PBEsol on rescaled r2SCAN geometries gives the bound I–vacancy pair, with the vacancy on the Ti site, in Ti2N [P42/mnm, #136] (remark: not checked against measurements; the lowest interstitial has a host atom off its site, which may take a high barrier to reach; in the undisturbed crystal it would dissolve less, bind to vacancies more strongly and perhaps move faster; the small cell strains the interstitial, raising its energy) a log₁₀ c_v for 50% I trapping at 100 °C (c_v in vacancies per host atom) of -75.8, a log₁₀ c_v for 50% I trapping at 400 °C (c_v in vacancies per host atom) of -42.2 and a log₁₀ c_v for 50% I trapping at 800 °C (c_v in vacancies per host atom) of -26.7.